Crystal	Space group	Theory	Result
rhombohedral InAl$_{2}$BP$_{4}$	R3m	DFT (r2SCAN)	a-axis length 3.788 Å; lattice parameter c 37.86 Å
monoclinic LiSr$_{2}$SiO$_{4}$F	P2$_{1}$/m	DFT (PBEsol)	a-axis length 6.509 Å; cell length b 5.386 Å; lattice parameter c 6.910 Å